At the HSE06 ΔSCF on r2SCAN geometries level, an In atom (neighbours O at 2.10, 2.14, 2.15 and 2.18 Å; H at 1.98 Å; nearest metal Ga at 3.21 Å; 1.98 Å from the defect) at interstitial H (charge -1; as H on metal; nearest metals In at 2.0 Å, Ga at 2.1 Å, In at 2.2 Å, Ga at 2.6 Å and Ga at 3.0 Å) in amorphous In-Ga-Zn oxide (In:Ga:Zn = 2:2:1) (remark: not checked against measurements; a learned potential made the glass; usually not the lowest form at this charge; without the cell's charged background, about 0.2 eV higher per unit of positive charge) shows an In 3d XPS binding energy shift vs. the mean over In atoms in the defect-free film of -0.18 eV. According to r2SCAN ΔSCF, an In atom (with a share of the trapped electrons; neighbours O at 2.14, 2.24, 2.25 and 2.48 Å; nearest metal In at 2.86 Å; 1.78 Å from the defect) at an O vacancy holding one H (charge -1; as H on metal; the missing O was bonded to 2 In and 1 Ga; nearest metals In at 1.8 Å, Ga at 2.1 Å, In at 2.4 Å, In at 3.5 Å and Ga at 3.5 Å) in a-InGaZnO4 (cooling rate 270 K/ps) (remark: not checked against measurements; a learned potential made the glass; it may ionize in a larger cell; metals trap two of the electrons, and in HSE06 such forms are almost never as stable as charge +1; without the cell's charged background, about 0.2 eV higher per unit of positive charge) has an In 3d XPS binding energy shift vs. the mean over In atoms in the defect-free film of -0.65 eV. At the PBEsol ΔSCF on r2SCAN geometries level, F on O's site next to In on Hf's site in monoclinic HfO2 (space group P21/c) (charge 0, on the O site with 3 Hf at 2.04 to 2.14 Å, atom: In with 6 O at 2.10 to 2.33 Å and 1 F at 2.37 Å, part of the defect) (remark: such values missed their lab check, which had only other elements) shows an In 3d XPS chemical shift vs. In on the Hf site (q = -1) of 0.43 eV. According to PBEsol ΔSCF on HSE06 geometries, an In atom (bonded to 4 As at 2.61 to 2.62 Å; 7.1 Å into the In0.5Ga0.5As from the interface) in a stack of Al2O3-covered In0.5Ga0.5As(110) (remark: atoms' shifts narrowly missed their lab check; one small model of the interface; the alloy is an ordered stand-in) has a ΔE_B(In 3d) referenced to the average line position inside the In0.5Ga0.5As of 0.03 eV, an initial-state In 3d CLS (vs. In0.5Ga0.5As interior average) of 0.03 eV and a screening contribution to the In 3d binding energy shift relative to the average in the In0.5Ga0.5As interior of 0.00 eV. At the HSE06 ΔSCF on r2SCAN geometries level, an In atom (with a share of the trapped electrons; neighbours O at 2.10, 2.17, 2.20, 2.22 and 2.28 Å; nearest metal In at 2.94 Å; 3.91 Å from the defect) at interstitial H (charge -1; as a hydroxyl; nearest metals In at 2.6 Å, Zn at 2.7 Å, In at 2.7 Å, In at 2.7 Å and Zn at 2.8 Å) in amorphous oxide of In and Zn in the atomic ratio 2:1 (remark: not checked against measurements; a learned potential made the glass; it may ionize in a larger cell; metals trap two of the electrons, and in HSE06 such forms are almost never as stable as charge +1; without the cell's charged background, about 0.2 eV higher per unit of positive charge) shows an In 3d XPS binding energy shift vs. the mean over In atoms in the defect-free film of -0.57 eV. According to HSE06 ΔSCF on r2SCAN geometries, an In atom (neighbours O at 2.09, 2.09, 2.16, 2.18 and 2.28 Å; nearest metal In at 3.36 Å; 2.5 Å from the defect) at an O vacancy (charge +2; the missing O was bonded to 3 In; nearest metals In at 2.3 Å, In at 2.3 Å, In at 2.5 Å, In at 3.1 Å and In at 3.2 Å) in amorphous mixed oxide of indium, gallium and zinc in the atomic proportions 10:1:1 (remark: not checked against measurements; a learned potential made the glass; without the cell's charged background, about 0.2 eV higher per unit of positive charge) has an In 3d XPS binding energy shift vs. the mean over In atoms in the defect-free film of 0.47 eV. At the LAK ΔSCF on r2SCAN geometries level, an In atom (with a share of the trapped electrons; neighbours O at 2.08, 2.35, 2.35 and 2.48 Å; nearest metal In at 2.87 Å; 2.06 Å from the defect) at an O vacancy holding one H (charge -1; as H on metal; the missing O was bonded to 3 In; nearest metals In at 2.1 Å, In at 2.1 Å, In at 2.2 Å, Ga at 3.3 Å and In at 3.3 Å) in amorphous mixed oxide of indium, gallium and zinc in the atomic proportions 2:1:2 (remark: not checked against measurements; a learned potential made the glass; metals trap two of the electrons, and in HSE06 such forms are almost never as stable as charge +1; without the cell's charged background, about 0.2 eV higher per unit of positive charge) shows an In 3d XPS binding energy shift vs. the mean over In atoms in the defect-free film of -0.06 eV. According to r2SCAN ΔSCF, an In atom (neighbours O at 2.10, 2.18, 2.22 and 2.32 Å; H at 1.78 Å; nearest metal In at 3.27 Å; 1.77 Å from the defect) at an O vacancy holding one H (charge +1; as H on metal; the missing O was bonded to 4 In; nearest metals In at 1.8 Å, In at 2.6 Å, In at 2.6 Å, In at 3.6 Å and In at 3.6 Å) in am-In2O3 (remark: not checked against measurements; a learned potential made the glass; includes a lasting rearrangement of the glass; without the cell's charged background, about 0.2 eV higher per unit of positive charge) has an In 3d XPS binding energy shift vs. the mean over In atoms in the defect-free film of 0.06 eV. According to LAK ΔSCF on r2SCAN geometries, an In atom (with a share of the trapped electrons; neighbours O at 2.12, 2.32, 2.37, 2.42 and 2.51 Å; nearest metal In at 2.93 Å; 1.87 Å from the defect) at an O vacancy holding one H (charge -1; as H on metal; the missing O was bonded to 3 In; nearest metals In at 1.7 Å, In at 1.9 Å, In at 2.4 Å, Ga at 3.4 Å and In at 3.4 Å) in amorphous oxide of In and Ga in the atomic ratio 1:1 (remark: not checked against measurements; a learned potential made the glass; metals trap two of the electrons, and in HSE06 such forms are almost never as stable as charge +1; without the cell's charged background, about 0.2 eV higher per unit of positive charge) has an In 3d XPS binding energy shift vs. the mean over In atoms in the defect-free film of -0.18 eV. According to HSE06 ΔSCF, an In atom (bonded to 5 O at 2.09 to 2.21 Å; 2.5 Å from the defect's centre; 3.7 Å into the amorphous InGaZnO4 from the interface) at interstitial H (charge +1; 5.8 Å into the amorphous InGaZnO4 from the interface) in a stack of a-HfO2 on a-InGaZnO4 (remark: atoms' shifts narrowly missed their lab check; one small model of the interface; includes a wider rearrangement of the stack) has a ΔBE (In 3d, same atom, with defect minus without) of 0.38 eV. According to r2SCAN ΔSCF on HSE06 geometries, an In atom (bonded to 3 O at 2.06 to 2.35 Å and 2 P at 2.57 to 2.73 Å; 0.3 Å into the InP from the interface) in a stack of Al2O3 on In-terminated InP(001) (remark: atoms' shifts narrowly missed their lab check; one small model of the interface) has a ΔE_B(In 3d) referenced to the average line position inside the InP of -0.05 eV. According to HSE06 ΔSCF on r2SCAN geometries, an In atom (with a share of the trapped electrons; neighbours O at 2.14, 2.18, 2.22, 2.23 and 2.40 Å; nearest metal Ga at 3.06 Å; 1.94 Å from the defect) at an O vacancy (charge 0; the missing O was bonded to 2 In, 1 Ga and 1 Zn; nearest metals Ga at 1.5 Å, In at 1.9 Å, Zn at 2.0 Å, In at 2.6 Å and Ga at 3.0 Å) in amorphous mixed oxide of indium, gallium and zinc in the atomic proportions 3:1:2 (remark: not checked against measurements; a learned potential made the glass) has an In 3d XPS binding energy shift vs. the mean over In atoms in the defect-free film of -0.57 eV.